Within DFT (LDA), ZrTiSe4 [#10] (biaxial ε_∥ = -1%, (001) plane) is found to have a density of states N(E) averaged over approximately E_F ± 0.2 eV of 0.244 states/eV per atom, an energy relative to the unstrained structure of 1.380 meV/atom and an average of the two in-plane principal stresses (tension taken as positive) of -0.994 GPa.

TiS2 [#166] (P = 4 GPa) was studied in BEEF-vdW, where its density of states N(E) averaged over approximately E_F ± 0.2 eV equals 0.159 states/eV per atom and its average electron speed at the Fermi level equals 2.989 10⁵ m/s.

Ti2FeCo [P4/mmm] (on the lattice of Ti2FeIr) was studied in DFT (LDA), where its density of states N(E) averaged over approximately E_F ± 0.2 eV equals 1.004 states/eV per atom, its average electron speed at the Fermi level equals 2.513 10⁵ m/s, its spin polarization around the Fermi energy equals 8.05 % and its largest atomic spin magnetic moment equals 0.443 Bohr magnetons.

Within rSCAN, Mn2CoAl3 [#123] (biaxial ε_∥ = +3%, (001) plane) (remark: doubtful) is found to have a density of states N(E) averaged over approximately E_F ± 0.2 eV of 0.503 states/eV per atom, a spin polarization around the Fermi energy of -10.72 % and a largest atomic spin magnetic moment of 2.440 Bohr magnetons.

Within rev-vdW-DF2, HfNiGa [#189] (biaxial ε_∥ = +3%, (0001) plane) is found to have a density of states N(E) averaged over approximately E_F ± 0.2 eV of 0.480 states/eV per atom.

Within SCAN, Sb2Au2Sn [P3m1] is found to have a density of states N(E) averaged over approximately E_F ± 0.2 eV of 0.464 states/eV per atom.

Within OFR2, TiW6Al [#123] is found to have a density of states N(E) averaged over approximately E_F ± 0.2 eV of 0.781 states/eV per atom.

Within DFT-r2SCAN, VCu3 [#194] (remark: not the ground state) is found to have a density of states N(E) averaged over approximately E_F ± 0.2 eV of 0.867 states/eV per atom, a spin polarization around the Fermi energy of 43.78 %, a Hill shear modulus of 49.42 GPa, a Young's modulus E in the Hill approximation of 132.2 GPa, a largest atomic spin magnetic moment of 2.046 Bohr magnetons and a ΔE relative to Fm-3m of 4.28 meV/atom.

Zr2GeP3 [#115] (fixed Zr2GeAs3 cell) was studied in DFT-PBEsol, where its density of states N(E) averaged over approximately E_F ± 0.2 eV equals 0.345 states/eV per atom.

Within DFT (LDA), ThCr2Si2-type BaRu2As2 is found to have a density of states N(E) averaged over approximately E_F ± 0.2 eV of 0.344 states/eV per atom.

CeLi2Au3 [#123] was studied in MS-B86bl, where its density of states N(E) averaged over approximately E_F ± 0.2 eV equals 0.929 states/eV per atom.

Within DFT-PBEsol, Sc2TaCo [#44] is found to have a density of states N(E) averaged over approximately E_F ± 0.2 eV of 0.926 states/eV per atom and an average electron speed at the Fermi level of 2.540 10⁵ m/s.